Simulation summary

When the reaction MoH(EtCp)2* → MoH(EtCp)* + (EtCp)* on Mo(110) is calculated with rev-vdW-DF2 (remark: this method puts whole depositions too far uphill), the energy of reaction with all species adsorbed separately is -0.27 eV.

We ran r²SCAN+rVV10//rev-vdW-DF2 on the reaction RuCp2* → Ru(Cp)* + (Cp)* on Ru(10-11) (remark: this method puts whole depositions too far uphill) and found that its energy of reaction with all species adsorbed separately is -3.21 eV.